DFT results

compound & case & theory & remark & result \\
\hline
polar orthorhombic (Pca21) ZrO2 & (111) film at +3% biaxial strain, lowest unconstrained path found for polarization reversal in 32 formula units & r2SCAN+rVV10 & not checked against measurements & transition-state energy for polarization switching, relative to the initial polar state 11.1 meV per formula unit \\
polar orthorhombic (Pca21) ZrO2 with Sr on 6.25% of the cation sites and compensating vacancies on 3.12% of the O sites & cell relaxed to zero stress, single Zr30Sr2O62 SQS, lowest-energy polarization inversion path found with no imposed uniformity, 32 f.u. & HSE06 on r2SCAN+rVV10 geometries & not checked against measurements & transition-state energy for polarization switching, relative to the initial polar state 33.1 meV per formula unit \\
polar orthorhombic (Pca21) ZrO2 with Gd on 3.12% of the cation sites and Nb on 3.12% of the cation sites & unstressed, one Zr30GdNbO64 SQS, uniform polarization inversion, polar → tetragonal → reversed polar & HSE06 on r2SCAN+rVV10 geometries & not checked against measurements & transition-state energy for polarization switching, relative to the initial polar state 34.7 meV per formula unit \\
Pca2₁ Hf0.5Zr0.5O2 with 6.25% Ti on the cation sites & Hf15Zr15Ti2O64 SQS (one configuration), (001) film strained biaxially by 0%, collective polarization reversal, anions crossing the cation planes, Pbcm-mediated & r2SCAN meta-GGA & not checked against measurements & transition-state energy for polarization switching, relative to the initial polar state 152.4 meV per formula unit; reaction energy of polarization switching, E_final − E_initial, without dopant rearrangement 0.6 meV per formula unit; ½ΔP on switching, c-axis component 70.7 μC/cm2 \\